{"compound": "amorphous Al2O3 capacitor with TaN(001) electrodes and 4.8 excess O atoms per nm²", "system": "Ta atom (bonded to 1 O at 2.08 Å, 5 N at 2.13 to 2.36 Å and 1 F at 2.18 Å; bonded to the added F; in the electrode's outer plane) at interstitial F (2.0 Å into the amorphous Al2O3 from the electrode's outer plane) in a stack", "method": "PBEsol ΔSCF on r2SCAN geometries", "remark": "atoms' shifts narrowly missed their lab check; one small model of the interface; the stack has a lower, rebuilt form", "core-level Ta 4f binding-energy shift (relative to the same atom without the defect) [eV]": 0.17, "initial-state part of the Ta 4f shift (relative to the same atom without the defect) [eV]": 0.27, "final-state (screening) part of the Ta 4f shift (relative to the same atom without the defect) [eV]": -0.10}
{"compound": "monoclinic zirconium dioxide", "space_group": "#14", "system": "calcium-tantalum pair (CaZr–TaZr), charge -1, atom: Ta with 7 O at 1.86 to 2.26 Å, part of the defect", "method": "r2SCAN ΔSCF", "remark": "such values missed their lab check, which had only other elements; the frozen core may make Ta's shifts 10 to 20% too large", "core-level Ta 4f binding-energy shift (relative to Ta on Zr's site at charge +1) [eV]": -0.46, "initial-state part of the Ta 4f shift (relative to Ta on Zr's site at charge +1) [eV]": -0.51, "final-state (screening) part of the Ta 4f shift (relative to Ta on Zr's site at charge +1) [eV]": 0.05}
{"compound": "monoclinic hafnia", "space_group": "#14", "system": "tin-tantalum pair (SnHf–TaHf), charge +1, atom: Ta with 7 O at 1.94 to 2.23 Å, part of the defect", "method": "PBEsol ΔSCF on r2SCAN geometries", "remark": "such values missed their lab check, which had only other elements; the frozen core may make Ta's shifts 10 to 20% too large", "core-level Ta 4f binding-energy shift (relative to Ta on Hf's site at charge +1) [eV]": -0.10}